{"compound": "Li₂Mg₆Au", "space_group": "P3̄m1", "system": "gold-197 Mössbauer spectra", "method": "r2SCAN meta-GGA", "quadrupole splitting ΔE_Q of Au [mm/s]": 0.31, "electric field gradient V_zz at Au [×10²¹ V/m²]": 2.91, "asymmetry parameter of the electric field gradient at Au": 0.00}
{"compound": "AuIn3Ga3Ge2", "space_group": "P-62m", "system": "197Au Mössbauer spectrum", "method": "r2SCAN meta-GGA", "quadrupole splitting ΔE_Q of Au [mm/s]": 0.05}
{"compound": "BaYAuSe₃", "space_group": "Pnma", "system": "gold-197 Mössbauer spectra", "method": "r2SCAN+rVV10", "quadrupole splitting ΔE_Q of Au [mm/s]": 0.78, "electric field gradient V_zz at Au [×10²¹ V/m²]": 7.32, "asymmetry parameter of the electric field gradient at Au": 0.18}
{"compound": "Mg2Ni3Ir", "space_group": "R-3m", "system": "193Ir Mössbauer spectrum", "method": "r2SCAN meta-GGA", "quadrupole splitting ΔE_Q of Ir [mm/s]": -2.74, "electric field gradient V_zz at Ir [×10²¹ V/m²]": -17.8, "asymmetry parameter of the electric field gradient at Ir": 0.00}
{"compound": "RhIr₂Cu", "space_group": "C2/m", "system": "iridium-193 Mössbauer spectra", "method": "r2SCAN meta-GGA", "quadrupole splitting ΔE_Q of Ir [mm/s]": 0.95, "electric field gradient V_zz at Ir [×10²¹ V/m²]": 6.14, "asymmetry parameter of the electric field gradient at Ir": 0.14}
{"compound": "TiNbIrPt", "space_group": "Pmmm", "system": "iridium-193 Mössbauer spectra", "method": "r2SCAN meta-GGA", "quadrupole splitting ΔE_Q of Ir [mm/s]": 0.29, "electric field gradient V_zz at Ir [×10²¹ V/m²]": 1.83, "asymmetry parameter of the electric field gradient at Ir": 0.32}
{"compound": "Pt₂Cu₅Au₂", "space_group": "C2/m", "system": "gold-197 Mössbauer spectra", "method": "r2SCAN meta-GGA", "quadrupole splitting ΔE_Q of Au [mm/s]": -0.52, "electric field gradient V_zz at Au [×10²¹ V/m²]": -4.75, "asymmetry parameter of the electric field gradient at Au": 0.36}
{"compound": "AuIn₂Se", "space_group": "Cmc2₁", "system": "gold-197 Mössbauer spectra", "method": "r2SCAN+rVV10", "quadrupole splitting ΔE_Q of Au [mm/s]": 1.95, "electric field gradient V_zz at Au [×10²¹ V/m²]": 18.1, "asymmetry parameter of the electric field gradient at Au": 0.29}
{"compound": "BaAu₂Si₂", "space_group": "Fddd", "system": "gold-197 Mössbauer spectra", "method": "r2SCAN meta-GGA", "quadrupole splitting ΔE_Q of Au [mm/s]": 4.11, "electric field gradient V_zz at Au [×10²¹ V/m²]": 37.3, "asymmetry parameter of the electric field gradient at Au": 0.49}
{"compound": "Ca2AgAu2Zn", "space_group": "Ibam", "system": "197Au Mössbauer spectrum", "method": "r2SCAN meta-GGA", "quadrupole splitting ΔE_Q of Au [mm/s]": -0.37, "electric field gradient V_zz at Au [×10²¹ V/m²]": -3.20, "asymmetry parameter of the electric field gradient at Au": 0.72}
{"compound": "La₄IrTeSe₂", "space_group": "P2/m", "system": "iridium-193 Mössbauer spectra", "method": "r2SCAN+rVV10", "quadrupole splitting ΔE_Q of Ir [mm/s]": -8.48, "electric field gradient V_zz at Ir [×10²¹ V/m²]": -54.5, "asymmetry parameter of the electric field gradient at Ir": 0.22}
{"compound": "Y₄RuIr", "space_group": "C2/c", "system": "iridium-193 Mössbauer spectra", "method": "r2SCAN meta-GGA", "quadrupole splitting ΔE_Q of Ir [mm/s]": 2.74, "electric field gradient V_zz at Ir [×10²¹ V/m²]": 16.6, "asymmetry parameter of the electric field gradient at Ir": 0.66}
{"compound": "SrAg₄Au₂", "space_group": "Cmmm", "system": "gold-197 Mössbauer spectra", "method": "r2SCAN meta-GGA", "quadrupole splitting ΔE_Q of Au [mm/s]": -3.40, "electric field gradient V_zz at Au [×10²¹ V/m²]": -32.1, "asymmetry parameter of the electric field gradient at Au": 0.00}
{"compound": "SrIrGa", "space_group": "P4/nmm", "system": "193Ir Mössbauer spectrum", "method": "r2SCAN meta-GGA", "quadrupole splitting ΔE_Q of Ir [mm/s]": 3.95, "electric field gradient V_zz at Ir [×10²¹ V/m²]": 25.6, "asymmetry parameter of the electric field gradient at Ir": 0.00}
{"compound": "SrZrTaIr₂", "space_group": "I4̄m2", "system": "iridium-193 Mössbauer spectra", "method": "r2SCAN meta-GGA", "quadrupole splitting ΔE_Q of Ir [mm/s]": -3.93, "electric field gradient V_zz at Ir [×10²¹ V/m²]": -24.7, "asymmetry parameter of the electric field gradient at Ir": 0.43}
{"compound": "ScIr₂Ga₃", "space_group": "Cmcm", "system": "iridium-193 Mössbauer spectra", "method": "r2SCAN meta-GGA", "quadrupole splitting ΔE_Q of Ir [mm/s]": -2.71, "electric field gradient V_zz at Ir [×10²¹ V/m²]": -16.7, "asymmetry parameter of the electric field gradient at Ir": 0.57}
{"compound": "BaPdAuGa₂", "space_group": "P4/nmm", "system": "gold-197 Mössbauer spectra", "method": "r2SCAN meta-GGA", "quadrupole splitting ΔE_Q of Au [mm/s]": 1.15, "electric field gradient V_zz at Au [×10²¹ V/m²]": 10.8, "asymmetry parameter of the electric field gradient at Au": 0.00}
{"compound": "YAlIrO₆", "space_group": "P3̄1c", "system": "iridium-193 Mössbauer spectra", "method": "r2SCAN meta-GGA", "quadrupole splitting ΔE_Q of Ir [mm/s]": 0.81, "electric field gradient V_zz at Ir [×10²¹ V/m²]": 5.24, "asymmetry parameter of the electric field gradient at Ir": 0.18}
{"compound": "YIrIn₄Ga", "space_group": "P4/mmm", "system": "iridium-193 Mössbauer spectra", "method": "r2SCAN meta-GGA", "quadrupole splitting ΔE_Q of Ir [mm/s]": 0.78, "electric field gradient V_zz at Ir [×10²¹ V/m²]": 5.09, "asymmetry parameter of the electric field gradient at Ir": 0.00}
{"compound": "LaIr2O6", "space_group": "P-31m", "system": "193Ir Mössbauer spectrum", "method": "r2SCAN meta-GGA", "quadrupole splitting ΔE_Q of Ir [mm/s]": 0.82, "electric field gradient V_zz at Ir [×10²¹ V/m²]": 5.35, "asymmetry parameter of the electric field gradient at Ir": 0.00}
{"compound": "PrAuBi₂", "space_group": "P4/nmm", "system": "gold-197 Mössbauer spectra", "method": "r2SCAN+rVV10", "quadrupole splitting ΔE_Q of Au [mm/s]": -0.35, "electric field gradient V_zz at Au [×10²¹ V/m²]": -3.34, "asymmetry parameter of the electric field gradient at Au": 0.00}
{"compound": "Sc3Ni2IrAl3", "space_group": "P-62m", "system": "193Ir Mössbauer spectrum", "method": "r2SCAN meta-GGA", "quadrupole splitting ΔE_Q of Ir [mm/s]": 0.84, "electric field gradient V_zz at Ir [×10²¹ V/m²]": 5.46, "asymmetry parameter of the electric field gradient at Ir": 0.00}
{"compound": "Mg₄Au₂Zn", "space_group": "R3̄m", "system": "gold-197 Mössbauer spectra", "method": "r2SCAN meta-GGA", "quadrupole splitting ΔE_Q of Au [mm/s]": -0.06, "electric field gradient V_zz at Au [×10²¹ V/m²]": -0.54, "asymmetry parameter of the electric field gradient at Au": 0.00}
{"compound": "La₄AuO₇", "space_group": "C2/m", "system": "gold-197 Mössbauer spectra", "method": "r2SCAN meta-GGA", "quadrupole splitting ΔE_Q of Au [mm/s]": 4.85, "electric field gradient V_zz at Au [×10²¹ V/m²]": 45.6, "asymmetry parameter of the electric field gradient at Au": 0.13}
{"compound": "CdIrCl₆", "space_group": "C2", "system": "iridium-193 Mössbauer spectra", "method": "r2SCAN+rVV10", "quadrupole splitting ΔE_Q of Ir [mm/s]": 1.76, "electric field gradient V_zz at Ir [×10²¹ V/m²]": 11.4, "asymmetry parameter of the electric field gradient at Ir": 0.02}
{"compound": "AuGaS2", "space_group": "Pc", "system": "197Au Mössbauer spectrum", "method": "r2SCAN meta-GGA", "quadrupole splitting ΔE_Q of Au [mm/s]": -4.83, "electric field gradient V_zz at Au [×10²¹ V/m²]": -45.2, "asymmetry parameter of the electric field gradient at Au": 0.20}
{"compound": "Ni₂Rh₂Ir", "space_group": "R3̄m", "system": "iridium-193 Mössbauer spectra", "method": "r2SCAN meta-GGA", "quadrupole splitting ΔE_Q of Ir [mm/s]": 1.22, "electric field gradient V_zz at Ir [×10²¹ V/m²]": 7.94, "asymmetry parameter of the electric field gradient at Ir": 0.00}
{"compound": "La₂IrPdZn", "space_group": "P4/nmm", "system": "iridium-193 Mössbauer spectra", "method": "r2SCAN meta-GGA", "quadrupole splitting ΔE_Q of Ir [mm/s]": 1.99, "electric field gradient V_zz at Ir [×10²¹ V/m²]": 12.9, "asymmetry parameter of the electric field gradient at Ir": 0.00}
{"compound": "Sc₃IrGa₃", "space_group": "C2/m", "system": "iridium-193 Mössbauer spectra", "method": "r2SCAN meta-GGA", "quadrupole splitting ΔE_Q of Ir [mm/s]": -3.19, "electric field gradient V_zz at Ir [×10²¹ V/m²]": -19.9, "asymmetry parameter of the electric field gradient at Ir": 0.52}
{"compound": "CsAuCmTe₃", "space_group": "Cmcm", "system": "gold-197 Mössbauer spectra", "method": "r2SCAN+rVV10", "quadrupole splitting ΔE_Q of Au [mm/s]": -0.98, "electric field gradient V_zz at Au [×10²¹ V/m²]": -8.78, "asymmetry parameter of the electric field gradient at Au": 0.59}
{"compound": "Yb₂IrIn₈", "space_group": "P4/mmm", "system": "iridium-193 Mössbauer spectra", "method": "r2SCAN meta-GGA", "quadrupole splitting ΔE_Q of Ir [mm/s]": 0.08, "electric field gradient V_zz at Ir [×10²¹ V/m²]": 0.50, "asymmetry parameter of the electric field gradient at Ir": 0.00}
{"compound": "Pt₃Au₂", "space_group": "R3̄m", "system": "gold-197 Mössbauer spectra", "method": "r2SCAN meta-GGA", "quadrupole splitting ΔE_Q of Au [mm/s]": -0.26, "electric field gradient V_zz at Au [×10²¹ V/m²]": -2.49, "asymmetry parameter of the electric field gradient at Au": 0.00}